Simulation summary

1. wet-chemical scission of the tin silicate model compound SnF₃–OSi(OH)₃ at its Sn–O linkage by HF combined with H₃O⁺ in aqueous medium, etchant conc. 1 M, its parts pre-associated, 3 added explicit waters, alternate to the lowest path located, metal takes up the entering group first: ωB97M-V/SMD//B3LYP-D4 (remark: this method missed its lab check; the metal has fewer neighbors than in many solids, so may react far more easily than its film; the metal may hold too few waters; ωB97M-V's barriers on metals are below measured ones; forms with a further bridge, which can be much lower, were left out) largest free energy barrier at 25 °C measured from the reactants or any preceding minimum 40.0 kJ mol⁻¹
2. the aqueous cleavage of the Si-N bond of SiCl(OH)2-NHSiH3 (a cluster model of nitride with leftover Cl) by H3PO4 with H3O⁺, 3 further explicit waters, etchant at 1 mol/L, its parts already together, associative path: r2SCAN-D4/SMD//B3LYP-D4 (remark: this method missed its lab check; ωB97M-V's Si-N barriers are far below those from measured etch rates) largest free energy barrier at 25 °C measured from the reactants or any preceding minimum 37.9 kJ mol⁻¹, per-bond log10 TST rate (rate in s⁻¹) for 1 M preassociated etchant at T = 25 °C 6.2
3. Ge–Ge bond oxidation in GeH₂(OH)-GeH₃ (a germanium cluster model) by H₂SO₅ in aqueous solution, multi-step oxidation pathway, 3 extra explicit waters, 1 mol L⁻¹ pre-associated etchant: ωB97M-V/C-PCM//B3LYP-D4 (remark: this method missed its lab check; B3LYP-D4 and ωB97M-V disagree, so the saddle may be misplaced; probably too high, as this functional overestimates saddles with a long O-O bond; ωB97M-V's barriers for Ge and SiGe are far above those from measured etch rates) largest free energy barrier at 25 °C measured from the reactants or any preceding minimum 131.2 kJ mol⁻¹, per-bond log10 TST rate (rate in s⁻¹) for 1 M preassociated etchant at T = 25 °C -10.2
4. OH⁻-induced splitting of GeH₂(SiH₃)-SiH₃ (SiGe model cluster) at its Ge–Si bond under aqueous conditions, 2 extra explicit H2O, [etchant] = 1 M, direct route, no adduct: ωB97M-V/C-PCM//B3LYP-D4 (remark: this method missed its lab check; ωB97M-V's barriers for Ge and SiGe are far above those from measured etch rates) largest free energy barrier at 25 °C measured from the reactants or any preceding minimum 98.0 kJ mol⁻¹, log10 of the Eyring rate constant per bond (s⁻¹) at 25 °C and 1 M etchant -4.4
5. oxidation of the Ga–P bond in the GaP cluster model Ga(OH)₂(H₂O)-PH₂ by H₂O₂ in aqueous solution, 1 extra explicit H2O, 1 M etchant, multistep oxidation: ωB97M-V/C-PCM//B3LYP-D4 (remark: this method missed its lab check; B3LYP-D4 and ωB97M-V disagree, so the saddle may be misplaced; probably too high, as this functional overestimates saddles with a long O-O bond; the metal has fewer neighbors than in many solids, so may react far more easily than its film; the metal may hold too few waters; ωB97M-V's barriers on metals are below measured ones) largest free energy barrier at 25 °C measured from the reactants or any preceding minimum 90.8 kJ mol⁻¹, log10 of the Eyring rate constant per bond (s⁻¹) at 25 °C and 1 M etchant -3.1
6. Sn-N cleavage by F⁻(aq) in SnF₃-NHSn(OH)₃ (oxidized Sn nitride surface, cluster model), 3 additional explicit water molecules, 1 M etchant, pathway in which the metal first binds the incoming group: r2SCAN-D4/SMD//B3LYP-D4 (remark: this method missed its lab check; a lower path may exist; the metal has fewer neighbors than in many solids, so may react far more easily than its film; the metal may hold too few waters; ωB97M-V's barriers on metals are below measured ones; forms with a further bridge, which can be much lower, were left out) largest free energy barrier at 25 °C measured from the reactants or any preceding minimum 111.4 kJ mol⁻¹, log10 of the Eyring rate constant per bond (s⁻¹) at 25 °C and 1 M etchant -6.7
7. aqueous H₂O₂–HF oxidation of the Ge–H bond of GeH₂(GeH₃)–H as a molecular model of germanium, 3 extra explicit H2O, preassociated etchant at 1 mol/L, concerted oxidation: r2SCAN-D4/SMD//B3LYP-D4 (remark: this method missed its lab check; B3LYP-D4 and ωB97M-V disagree, so the saddle may be misplaced; ωB97M-V's barriers for Ge and SiGe are far above those from measured etch rates) largest free energy barrier at 25 °C measured from the reactants or any preceding minimum 84.4 kJ mol⁻¹, per-bond log10 TST rate (rate in s⁻¹) for 1 M preassociated etchant at T = 25 °C -2.0
8. the aqueous cleavage of the Si-O bond of SiF3-OTi(OH)3 (a cluster model of a silicate of Ti) by HF, 3 further explicit waters, etchant at 1 mol/L, associative path: LC-ωPBE-D3(BJ)/SMD//B3LYP-D4 (remark: this method missed its lab check; the metal has fewer neighbors than in many solids, so may react far more easily than its film; the metal may hold too few waters; forms with a further bridge, which can be much lower, were left out) largest free energy barrier at 25 °C measured from the reactants or any preceding minimum 39.6 kJ mol⁻¹, log10 of the Eyring rate constant per bond (s⁻¹) at 25 °C and 1 M etchant 5.9
9. OH⁻-induced splitting of Si(GeH₃)(OH)₂-GeH₃ (SiGe model cluster) at its Si–Ge bond under aqueous conditions, 2 additional explicit water molecules, 1 M etchant, associative mechanism: r2SCAN-D4/SMD//B3LYP-D4 (remark: this method missed its lab check; ωB97M-V's barriers for Ge and SiGe are far above those from measured etch rates) largest free energy barrier at 25 °C measured from the reactants or any preceding minimum 55.7 kJ mol⁻¹, log10 of the Eyring rate constant per bond (s⁻¹) at 25 °C and 1 M etchant 3.0
10. wet-etch step cleaving the Ge-H bond of GeH₂(SiH₃)-H (SiGe cluster model) with OH⁻ and N(CH₃)₄⁺ in water, 3 additional explicit water molecules, 1 M preassociated etchant, direct pathway without adduct formation: ωB97M-V/C-PCM//B3LYP-D4 (remark: this method missed its lab check; rough, as its top isn't a saddle; ωB97M-V's barriers for Ge and SiGe are far above those from measured etch rates) largest free energy barrier at 25 °C measured from the reactants or any preceding minimum 126.3 kJ mol⁻¹, per-bond log10 TST rate (rate in s⁻¹) for 1 M preassociated etchant at T = 25 °C -9.3
11. aqueous Ti–N bond cleavage by HF and H₃O⁺ in the TiF₃-NHTi(OH)₃ cluster model of an oxidized titanium nitride surface, 3 additional explicit water molecules, 1 M preassociated etchant, incoming ligand binds to the metal first: ωB97M-V/C-PCM//B3LYP-D4 (remark: this method missed its lab check; the metal has fewer neighbors than in many solids, so may react far more easily than its film; the metal may hold too few waters; ωB97M-V's barriers on metals are below measured ones; forms with a further bridge, which can be much lower, were left out) largest free energy barrier at 25 °C measured from the reactants or any preceding minimum 34.7 kJ mol⁻¹, per-bond log10 TST rate (rate in s⁻¹) for 1 M preassociated etchant at T = 25 °C 6.7
12. hydrolytic cleavage of the silicon–oxygen bond of the SiO₂ model compound Si(OH)F₂-OSiH₃ by H₃O⁺ in aqueous acid, no extra explicit H2O, [etchant] = 1 M, associative mechanism: r2SCAN-D4/SMD//B3LYP-D4 (remark: this method missed its lab check; with so few waters the barrier may be far off) largest free energy barrier at 25 °C measured from the reactants or any preceding minimum 96.8 kJ mol⁻¹, log10 of the Eyring rate constant per bond (s⁻¹) at 25 °C and 1 M etchant -4.2
13. the aqueous oxidation of the Si-H bond of SiF3-H by H2O2 with HCl, 3 further explicit waters, etchant at 1 mol/L, its parts already together, multistep oxidation: PBE0-D3(BJ)/SMD//B3LYP-D4 (remark: this method missed its lab check) largest free energy barrier at 25 °C measured from the reactants or any preceding minimum 79.1 kJ mol⁻¹, per-bond log10 TST rate (rate in s⁻¹) for 1 M preassociated etchant at T = 25 °C -1.1
14. the aqueous cleavage of the In-P bond of In(OH)2(H2O)-PH2 (a cluster model of InP) by water (helped by NH3), 3 further explicit waters, etchant at 1 mol/L, hydrolysis: LC-ωPBE-D3(BJ)/SMD//B3LYP-D4 (remark: this method missed its lab check; the metal has fewer neighbors than in many solids, so may react far more easily than its film; the metal may hold too few waters; ωB97M-V's barriers on metals are below measured ones) Gibbs free energy of activation ΔG‡ at 25 °C for the greatest climb from the reactants or any previously reached minimum (whether or not on the path) 85.5 kJ mol⁻¹, log10 of the Eyring rate constant per bond (s⁻¹) at 25 °C and 1 M etchant -2.2
15. Si–C bond cleavage in the low-k organosilicate cluster model Si(OH)F₂–CH₃ by two HF molecules in aqueous solution, associative route in 1 M pre-associated etchant with 3 extra explicit solvent waters, an alternative to the lowest-lying route located: r2SCAN-D4/SMD//B3LYP-D4 (remark: this method missed its lab check) largest free energy barrier at 25 °C measured from the reactants or any preceding minimum 129.9 kJ mol⁻¹
16. the aqueous cleavage of the Si-P bond of SiH2(OH)-PH2 (a cluster model of phosphorus-doped silicon) by HF2⁻ with NH4⁺, 3 further explicit waters, etchant at 1 mol/L, its parts already together, associative path: LC-ωPBE-D3(BJ)/SMD//B3LYP-D4 (remark: this method missed its lab check) largest free energy barrier at 25 °C measured from the reactants or any preceding minimum 55.2 kJ mol⁻¹, per-bond log10 TST rate (rate in s⁻¹) for 1 M preassociated etchant at T = 25 °C 3.1
17. aqueous cleavage of the Si-O bond of Si(OH)2F-OH by F⁻ with NH4⁺, 3 extra explicit H2O, [preassociated etchant] = 1 M, associative mechanism: ωB97M-V/SMD//B3LYP-D4 (remark: this method missed its lab check) largest free energy barrier at 25 °C measured from the reactants or any preceding minimum 50.1 kJ mol⁻¹, per-bond log10 TST rate (rate in s⁻¹) for 1 M preassociated etchant at T = 25 °C 4.0
18. hydrolytic cleavage of the germanium–silicon bond of the SiGe model compound Ge(SiH₃)₂(OH)-SiH₃ by H₃O⁺ in aqueous acid, 3 extra explicit H2O, [etchant] = 1 M, direct route, no adduct: r2SCAN-D4/SMD//B3LYP-D4 (remark: this method missed its lab check; probably too high, as the hydronium must stay beside the bond; ωB97M-V's barriers for Ge and SiGe are far above those from measured etch rates) largest free energy barrier at 25 °C measured from the reactants or any preceding minimum 174.4 kJ mol⁻¹, log10 of the Eyring rate constant per bond (s⁻¹) at 25 °C and 1 M etchant -17.8
19. Ga-As bond breaking by HF(aq) in GaAs modeled as a Ga(OH)₂(H₂O)-AsH₂ cluster, 6 additional explicit water molecules, 1 M etchant, pathway in which the metal first binds the incoming group: r2SCAN-D4/SMD//B3LYP-D4 (remark: this method missed its lab check; the metal has fewer neighbors than in many solids, so may react far more easily than its film; the metal may hold too few waters; ωB97M-V's barriers on metals are below measured ones) largest free energy barrier at 25 °C measured from the reactants or any preceding minimum 65.8 kJ mol⁻¹, log10 of the Eyring rate constant per bond (s⁻¹) at 25 °C and 1 M etchant 1.3
20. Si(CF₃)(OH)₂-OSiH₃ + H₃PO₄ Si-O bond-cleavage step in water, on a cluster model of a low-κ film or silane monolayer, 3 extra explicit H2O, [etchant] = 1 M, associative alternative to the lowest pathway found: ωB97M-V/SMD//B3LYP-D4 (remark: this method missed its lab check) largest free energy barrier at 25 °C measured from the reactants or any preceding minimum 48.4 kJ mol⁻¹
21. hydrolytic cleavage of the aluminum–antimony bond of the AlSb model compound AlCl₂(H₂O)-SbH₂ by H₃O⁺ in aqueous acid, 3 additional explicit water molecules, 1 M etchant, hydrolysis: ωB97M-V/C-PCM//B3LYP-D4 (remark: this method missed its lab check; the metal has fewer neighbors than in many solids, so may react far more easily than its film; the metal may hold too few waters; ωB97M-V's barriers on metals are below measured ones) largest free energy barrier at 25 °C measured from the reactants or any preceding minimum 32.1 kJ mol⁻¹, log10 of the Eyring rate constant per bond (s⁻¹) at 25 °C and 1 M etchant 7.2
22. the aqueous cleavage of the Si-N bond of Si(NHSiH3)F2-NHSiH3 (a cluster model of silicon nitride) by OH⁻ with N(CH3)4⁺, 3 further explicit waters, etchant at 1 mol/L, its parts already together, associative path: ωB97M-V/SMD//B3LYP-D4 (remark: this method missed its lab check; ωB97M-V's Si-N barriers are far below those from measured etch rates) largest free energy barrier at 25 °C measured from the reactants or any preceding minimum 52.1 kJ mol⁻¹, per-bond log10 TST rate (rate in s⁻¹) for 1 M preassociated etchant at T = 25 °C 3.7
23. H₃PO₄-induced cleavage of the Sn-O bond in the Sn(OH)₃-OZn(OH)(H₂O)₂ cluster model of an In, Ga, Zn or Sn oxide (e.g. IGZO or ITO), in aqueous solution, 3 additional explicit water molecules, 1 M etchant, pathway in which the metal first binds the incoming group: r2SCAN-D4/SMD//B3LYP-D4 (remark: this method missed its lab check; the metal has fewer neighbors than in many solids, so may react far more easily than its film; the metal may hold too few waters; ωB97M-V's barriers on metals are below measured ones; forms with a further bridge, which can be much lower, were left out) largest free energy barrier at 25 °C measured from the reactants or any preceding minimum 47.2 kJ mol⁻¹, log10 of the Eyring rate constant per bond (s⁻¹) at 25 °C and 1 M etchant 4.5
24. the aqueous cleavage of the Si-Si bond of SiH(OSiH3)2-SiH3 (a cluster model of silicon's native oxide) by OH⁻ with N(CH3)4⁺, 3 further explicit waters, etchant at 1 mol/L, its parts already together, associative path: ωB97M-V/C-PCM//B3LYP-D4 (remark: this method missed its lab check) largest free energy barrier at 25 °C measured from the reactants or any preceding minimum 28.4 kJ mol⁻¹, per-bond log10 TST rate (rate in s⁻¹) for 1 M preassociated etchant at T = 25 °C 7.8
25. breaking of the In-N bond in a cluster model of InN, In(NH₂)₂(NH₃)-NHIn(NH₂)₂(NH₃), by HF with H₃O⁺ participation in the aqueous phase, 1 mol dm⁻³ preassociated etchant, 3 further water molecules treated explicitly, direct adduct-free route, not the lowest-lying one located: LC-ωPBE-D3(BJ)/SMD//B3LYP-D4 (remark: this method missed its lab check; the metal has fewer neighbors than in many solids, so may react far more easily than its film; the metal may hold too few waters; ωB97M-V's barriers on metals are below measured ones; forms with a further bridge, which can be much lower, were left out) largest free energy barrier at 25 °C measured from the reactants or any preceding minimum 100.4 kJ mol⁻¹
26. aqueous cleavage of the Si-O bond of Si(OH)2-O in the ring Si(OH)2O(SiH2O)2 (a cluster model of strained SiO2) by HF2⁻ with NH4⁺, 3 extra explicit H2O, [preassociated etchant] = 1 M, associative mechanism: PBE0-D3(BJ)/SMD//B3LYP-D4 (remark: this method missed its lab check) largest free energy barrier at 25 °C measured from the reactants or any preceding minimum 52.6 kJ mol⁻¹, per-bond log10 TST rate (rate in s⁻¹) for 1 M preassociated etchant at T = 25 °C 3.6
27. aqueous cleavage of the Ga-O bond of Ga(OH)2(H2O)-OSn(OH)3 (a cluster model of an oxide of In, Ga, Zn or Sn, such as IGZO or ITO) by H2O2 (keeping its O-O bond), plus 3 explicit H2O, etchant conc. 1 M, proceeding directly with no adduct on a path other than the lowest found: r2SCAN-D4/SMD//B3LYP-D4 (remark: this method missed its lab check; the metal has fewer neighbors than in many solids, so may react far more easily than its film; the metal may hold too few waters; ωB97M-V's barriers on metals are below measured ones; forms with a further bridge, which can be much lower, were left out) largest free energy barrier at 25 °C measured from the reactants or any preceding minimum 41.2 kJ mol⁻¹
28. the aqueous cleavage of the Si-C bond of Si(OH)3-CH3 (a cluster model of a low-k organosilicate) by OH⁻, no further explicit waters, etchant at 1 mol/L, associative path: ωB97M-V/SMD//B3LYP-D4 (remark: this method missed its lab check; B3LYP-D4 and ωB97M-V disagree, so the saddle may be misplaced; with so few waters the barrier may be far off) largest free energy barrier at 25 °C measured from the reactants or any preceding minimum 111.3 kJ mol⁻¹, log10 of the Eyring rate constant per bond (s⁻¹) at 25 °C and 1 M etchant -6.7, log_10 of the per-bond second-order Eyring rate constant (M⁻¹ s⁻¹) at 25 °C in the dilute limit 0.7
29. Zn-S bond breaking by H₃PO₄(aq) in ZnS modeled as a Zn(OH)(H₂O)₂-SH cluster, 3 further explicit waters, etchant at 1 mol/L, a second alternative to the lowest path found, a path on which the metal first binds the new group: ωB97M-V/C-PCM//B3LYP-D4 (remark: this method missed its lab check; the metal has fewer neighbors than in many solids, so may react far more easily than its film; the metal may hold too few waters; ωB97M-V's barriers on metals are below measured ones) largest free energy barrier at 25 °C measured from the reactants or any preceding minimum 74.0 kJ mol⁻¹
30. the aqueous cleavage of the Ge-Ge bond of GeH(GeH3)2-GeH3 (a cluster model of germanium) by F⁻ with NH4⁺, 3 further explicit waters, etchant at 1 mol/L, its parts already together, direct path with no adduct: r2SCAN-D4/SMD//B3LYP-D4 (remark: this method missed its lab check; ωB97M-V's barriers for Ge and SiGe are far above those from measured etch rates) largest free energy barrier at 25 °C measured from the reactants or any preceding minimum 151.1 kJ mol⁻¹, per-bond log10 TST rate (rate in s⁻¹) for 1 M preassociated etchant at T = 25 °C -13.7
31. aqueous cleavage of the In-O bond of In(OH)2(H2O)-OSn(OH)3 (a cluster model of an oxide of In, Ga, Zn or Sn, such as IGZO or ITO) by F⁻, 3 additional explicit water molecules, 1 M etchant, pathway in which the metal first binds the incoming group: PBE0-D3(BJ)/SMD//B3LYP-D4 (remark: this method missed its lab check; the metal has fewer neighbors than in many solids, so may react far more easily than its film; the metal may hold too few waters; ωB97M-V's barriers on metals are below measured ones; forms with a further bridge, which can be much lower, were left out) largest free energy barrier at 25 °C measured from the reactants or any preceding minimum 35.3 kJ mol⁻¹, log10 of the Eyring rate constant per bond (s⁻¹) at 25 °C and 1 M etchant 6.6
32. Si(C₆H₅)(OH)₂-OSiH₃ + HF Si-O bond-cleavage step in water, on a cluster model of a low-κ film or silane monolayer, 3 additional explicit water molecules, 1 M etchant, associative mechanism: LC-ωPBE-D3(BJ)/SMD//B3LYP-D4 (remark: this method missed its lab check) largest free energy barrier at 25 °C measured from the reactants or any preceding minimum 53.9 kJ mol⁻¹, log10 of the Eyring rate constant per bond (s⁻¹) at 25 °C and 1 M etchant 3.3